DFT results

| formula | space group | system | theory | remark | result |
|---|---|---|---|---|---|
| gas-phase reaction BH2(NEt2) → BH3 + EtN=CHMe | - | - | CCSD(T)//PBE0-D3(BJ) | not checked against measurements; the saddle lies below the separated products | activation enthalpy at 298 K (one step) 212.7 kJ/mol |
| CH₃CHC(C)O* → CH₂CHC(C)O* + H* on Ru(10-15) | - | - | r²SCAN+rVV10//rev-vdW-DF2 | not checked against measurements | reaction energy (each species adsorbed separately) -0.35 eV |
| [Co(SO₃)(H₂O)₅] in water | - | octahedral, quartet, ligand bound by 1 O; ligand, in any protonation state: sulfite | ωB97M-V/SMD//B3LYP-D4 with no outer waters | - | HOMO energy -8.454 eV; LUMO energy (may be a diffuse state) 0.562 eV; continuum solvation energy -297.2 kJ/mol; dipole moment 24.45 D |
| amorphous oxide with a metal composition of In:Ga:Zn = 1:1:2 | - | O atom (neighbours Ga at 1.82 Å (which has 3 O), Zn at 1.99 Å (4 O), Zn at 2.12 Å (4 O), In at 2.28 Å (6 O); 3.05 Å from the defect) at an O vacancy (charge +1; the missing O was bonded to 1 In and 2 Ga; nearest metals Ga at 1.8 Å, In at 2.3 Å, Ga at 3.0 Å, Zn at 3.1 Å and Ga at 3.4 Å) | LAK on r²SCAN geometries | a learned potential made the glass; it may ionize in a larger cell; this form is never the stable one in HSE06 | net s spin on the atom (in its PAW sphere) 0.005 electrons; net p spin on the atom (in its PAW sphere) 0.037 electrons |
| gas-phase reaction Pd(triaz)2 → Pd(triaz) + triaz | - | triaz: 1,3-diisopropyltriazenido | PBE0-D3(BJ) | - | shortest Pd-N distance to the leaving ligand in the reactant 2.015 Å; longest Pd-N distance to the leaving ligand in the reactant 2.044 Å; total Wiberg-Mayer bond order to the leaving ligand 0.93; Bader charge on the leaving ligand in the reactant -0.37 e; electronic dissociation energy to unrelaxed fragments 376 kJ/mol |
| gas-phase dissociative ionization e⁻ + SnMeI → SnMe + I⁺ + 2 e⁻ | - | - | B2GP-PLYP-D3(BJ)//ωB97X-D3(BJ) | not checked against measurements | thermochemical threshold energy at 0 K 13.14 eV |
| fluorinated monoclinic HfO₂(-111) surface with 18.3 F atoms per nm² | - | one impact of a neutral 5 eV Cl atom, incident along the normal, on a line that passes 1.14 Å from F 1.0 Å above the top and 1.30 Å from Hf 0.5 Å below the top, slab at 0 K, at the moment of the greatest force on the projectile | r²SCAN+rVV10 on r²SCAN geometries | not checked against measurements; one trajectory, not a mean | potential energy (relative to the slab at rest and the projectile far away) 1.25 eV |
| excess La atom dissolved in OSG (SiCOH) with 1 methyl : 3 Si | - | Fermi level at mid-gap | HSE06 on r²SCAN geometries | not checked against measurements; the glass is a bond-switching model; a higher charge may be more stable | most stable charge state 1 e |
| ordered Hf₀.₅Zr₀.₅O₂ | Pc | v_Zr–v_O pair, an ordered alloy, in its lowest form at each charge | DFT-r2SCAN | not checked against measurements | relaxation volume (charge -3, Fermi level at the valence band top) 6.3 Å³; relaxation volume (charge -3, Fermi level at the conduction band bottom) 0.0 Å³ |
| layered hexagonal (held flat) AlN with Sc on 16.7% of the cation sites | - | clamped to the wurtzite phase's (0001) plane at -3% biaxial strain, one quasi-random Al40Sc8N48 cell | DFT-r2SCAN | not checked against measurements | energy relative to the wurtzite film 588.9 meV per formula unit |
| ZnInGaO₄ | R3m | Li_In, with the pure elements as reservoirs | r²SCAN with HSE06 band edges | not checked against measurements | formation energy with Fermi level in mid gap 3.45 eV; most stable charge with Fermi level in mid gap -2 e |
| gas-phase dissociative electron attachment e⁻ + BBr3(PMe3) → BBr2(PMe3)⁻ + Br | - | - | ωB97M-V//ωB97X-D3(BJ) | not checked against measurements | thermochemical threshold energy at 0 K 3.45 eV |